Q: What does GLLB-SC give for trigonal ScGe2SbS5 (P3m1)?
A: The electron effective mass m* is 0.74 m_e.

Task: estimate the DFT (PBEsol) result for TaOsAgZn (P4mm) (at 8 GPa).
Answer: density of states within about 0.2 eV of the Fermi energy 0.512 states/eV per atom and average Fermi velocity 3.952 10⁵ m/s

Q: What does PBE+U give for monoclinic Li5FeTi6O16 (Pm)?
A: The cell length a is 5.938 Å, the unit-cell parameter b is 5.964 Å, the c-axis length is 8.439 Å and the lattice angle β of the conventional cell is 90.50 degrees.

Task: estimate the PET-OMat-S (machine-learned potential) result for Pd3Au5 (P4mm) (remark: without LO-TO splitting).
Answer: highest Γ-point phonon frequency 185 cm-1